Computed values

| compound | system | functional | remark | thermochemical onset at 0 K [eV] |
|---|---|---|---|---|
| the gas-phase dissociative electron attachment e⁻ + Si(NMe2)(OMe)3 → Si(NMe2)(OMe)2 + OCH3⁻ | - | r²SCAN-D4//ωB97X-D3(BJ) | not checked against measurements | 3.49 |
| the gas-phase ion-pair formation e⁻ + MoCp2F → MoCpF⁺ + Cp⁻ + e⁻ | - | r²SCAN-D4//ωB97X-D3(BJ) | not checked against measurements | 8.14 |
| gas-phase dissociative electron attachment e⁻ + MoMeF4 → MoMeF3⁻ + F | - | ωB97M-V//ωB97X-D3(BJ) | not checked against measurements | 2.70 |
| gas-phase dissociative electron attachment e⁻ + Ta(NtBu)F3 → Ta(NtBu)F2⁻ + F | - | B2GP-PLYP-D3(BJ)//ωB97X-D3(BJ) | not checked against measurements | 5.09 |
| the gas-phase ion-pair formation e⁻ + SiCl2(OiPr) → SiCl(OiPr)⁺ + Cl⁻ + e⁻ | - | r²SCAN-D4//ωB97X-D3(BJ) | not checked against measurements | 8.01 |
| electron-attachment-induced cleavage of vapor-phase SnH2Br2 into neutral SnHBr2 and the atomic hydrogen anion | - | PBE0-D3(BJ)//ωB97X-D3(BJ) | not checked against measurements | 2.26 |
| the gas-phase ion-pair formation e⁻ + BCl3(NMe3) → BCl2(NMe3)⁺ + Cl⁻ + e⁻ | - | r²SCAN-D4//ωB97X-D3(BJ) | not checked against measurements | 6.50 |
| H-loss channel forming CHFI⁻ in DEA to gaseous CH2FI | - | B2GP-PLYP-D3(BJ)//ωB97X-D3(BJ) | not checked against measurements | 2.65 |
| electron-impact ion-pair formation from gas-phase GaClI2 giving GaI2⁺ and Cl⁻ | - | CCSD(T)//ωB97X-D3(BJ) | not checked against measurements | 7.81 |
| gas-phase ion-pair formation e⁻ + ZnMe(iBu) → Zn(iBu)⁺ + CH3⁻ + e⁻ | - | B2GP-PLYP-D3(BJ)//ωB97X-D3(BJ) | not checked against measurements | 9.76 |
| the gas-phase dissociative electron attachment e⁻ + Mg(OH) → Mg + OH⁻ | - | r²SCAN-D4//ωB97X-D3(BJ) | not checked against measurements | 1.63 |
| gas-phase dissociative ionization e⁻ + HNsBu2 → CH3CHNHCH(CH3)CH2CH3⁺ + C2H5 + 2 e⁻ | parent molecule: di-sec-butylamine | B2GP-PLYP-D3(BJ)//ωB97X-D3(BJ) | this method's mean absolute error is over its lab check's limit | 8.25 |
| the gas-phase dissociative ionization e⁻ + LuI2 → LuI + I⁺ + 2 e⁻ | - | r²SCAN-D4//ωB97X-D3(BJ) | not checked against measurements; includes a large, rough spin-orbit shift | 13.86 |
| gas-phase dissociative electron attachment e⁻ + Ta(NtBu)H → TaH + NtBu⁻ | - | B2GP-PLYP-D3(BJ)//ωB97X-D3(BJ) | not checked against measurements; a ground state's spin is unsure; lacks the spin-orbit correction | 6.23 |
| gas-phase dissociative electron attachment e⁻ + SiCl(NMe2) → SiCl + NMe2⁻ | - | B2GP-PLYP-D3(BJ)//ωB97X-D3(BJ) | not checked against measurements | 3.59 |
| gas-phase dissociative electron attachment e⁻ + BaMe → Ba + CH3⁻ | - | ωB97M-V//ωB97X-D3(BJ) | not checked against measurements | 1.65 |
| gas-phase dissociative ionization e⁻ + InBr3(py) → InBr3 + pyridine⁺ + 2 e⁻ | py: pyridine | B2GP-PLYP-D3(BJ)//ωB97X-D3(BJ) | not checked against measurements | 10.54 |
| gas-phase dissociative ionization e⁻ + AlMe(CF3) → AlMe + CF3⁺ + 2 e⁻ | - | r²SCAN-D4//ωB97X-D3(BJ) | not checked against measurements | 11.09 |
| e + AuS → Au+ + S- + e (ion-pair production, gas phase) | - | PBE0-D3(BJ)//ωB97X-D3(BJ) | not checked against measurements; includes a large, rough spin-orbit shift | 9.96 |
| gas-phase dissociative ionization e⁻ + MeSH → SMe⁺ + H + 2 e⁻ | parent molecule: methanethiol | B2GP-PLYP-D3(BJ)//ωB97X-D3(BJ) | not checked against measurements | 12.68 |
| gas-phase dissociative electron attachment e⁻ + GaMe2(iPr) → GaMe2⁻ + iPr | - | CCSD(T)//ωB97X-D3(BJ) | not checked against measurements | 1.87 |
| Cl-loss channel forming Si(OH)3⁻ in DEA to gaseous SiCl(OH)3 | - | CCSD(T)//ωB97X-D3(BJ) | not checked against measurements | 3.73 |
| gas-phase dissociative electron attachment e⁻ + AsMe2(iPr) → AsMe2⁻ + iPr | - | ωB97M-V//ωB97X-D3(BJ) | not checked against measurements | 1.88 |
| dissociative ionization of gaseous (CF3)2CHOH by electron impact to give CF3CHOH + CF3⁺ + 2 e⁻ | parent molecule: hexafluoroisopropanol | PBE0-D3(BJ)//ωB97X-D3(BJ) | - | 12.65 |
| the gas-phase dissociative electron attachment e⁻ + SeH(OtBu) → Se(OtBu) + H⁻ | - | ωB97M-V//ωB97X-D3(BJ) | not checked against measurements | 2.13 |
| the gas-phase dissociative ionization e⁻ + Rh(SiH3) → Rh + SiH3⁺ + 2 e⁻ | - | CCSD(T)//ωB97X-D3(BJ) | not checked against measurements; a ground state's spin is unsure; an atom's spin-orbit lowering may be too small | 10.94 |
| gas-phase dissociative ionization e⁻ + Si(NEtMe)(OMe)3 → Si(NEtMe)(OMe)2 + OCH3⁺ (rearranged) + 2 e⁻ | - | r²SCAN-D4//ωB97X-D3(BJ) | not checked against measurements | 12.32 |
| electron-impact ion-pair formation from gas-phase MnI(CO)4 giving Mn(CO)4⁺ and I⁻ | - | ωB97M-V//ωB97X-D3(BJ) | not checked against measurements; far from the other functionals; a ground state's spin is unsure | 6.41 |
| gas-phase dissociative ionization e⁻ + NEtMe → CH3NCHCH3⁺ + H + 2 e⁻ | parent molecule: ethylmethylaminyl radical | r²SCAN-D4//ωB97X-D3(BJ) | not checked against measurements | 9.83 |
| gas-phase dissociative ionization e⁻ + SnCp2 → SnCp⁺ + Cp + 2 e⁻ | - | r²SCAN-D4//ωB97X-D3(BJ) | not checked against measurements | 7.82 |
| I-loss channel forming IrO⁻ in DEA to gaseous IrOI | - | r²SCAN-D4//ωB97X-D3(BJ) | not checked against measurements; a ground state's spin is unsure | 0.88 |
| the gas-phase ion-pair formation e⁻ + RuO3F2 → RuO3F⁺ + F⁻ + e⁻ | - | PBE0-D3(BJ)//ωB97X-D3(BJ) | not checked against measurements; the double hybrid and the other functionals disagree | 8.94 |